formula & space group & case & theory & remark & formation energy [eV/atom] \\
\hline
W3MoGeSi7 & Pmm2 & - & optB88-vdW & - & -0.09 \\
Ta7W & Im-3m & - & MACE-MPA-0 (machine-learned potential) & - & -0.02 \\
MnCoAs & P4/nmm, #129 & - & DFT-PBE & doubtful: it includes the strain energy of another functional's geometry & -0.16 \\
NiCu2 & Fm-3m, #225 & - & RPBE & - & 0.53 \\
ZrTi3O8 & P2/m, #10 & - & MACE-MPA-0 (machine-learned potential) & - & -3.23 \\
Cs2MoHgF6 & Fm-3m & - & DFT-PBE & - & -2.37 \\
KSc2AgSe4 & P2/m, #10 & - & DFT-PBEsol & - & -1.31 \\
MnFeCoNi & Pmmm, #47 & - & DFT-PBE & - & -0.01 \\
Zn2GeSe3 & P3m1, #156 & - & rSCAN & doubtful: it includes the strain energy of another functional's geometry & -0.51 \\
WNi2 & I4/mmm, #139 & - & rSCAN & doubtful: it includes the strain energy of another functional's geometry & 0.04 \\
Ga5AlP6 & R3, #146 & - & r²SCAN+rVV10 & - & -0.54 \\
PtNiAuZn & F-43m, #216 & - & DFT-PBEsol & - & -0.18 \\
CaMgCl4 & C2/m, #12 & C2/m site ordering, fraction of unlike pairs = 50% & PBE+D3(BJ) & - & -2.26 \\
In5AlAs6 & P3m1, #156 & - & RPBE+D3 & doubtful: it includes the strain energy of another functional's geometry & -0.28 \\
Ga2Al3SbAs4 & I-4m2 & - & DFT-PBEsol & - & -0.30 \\
Hf4Al2CN & P-3m1, #164 & - & DFT-PBE & doubtful: it includes the strain energy of another functional's geometry & -0.94 \\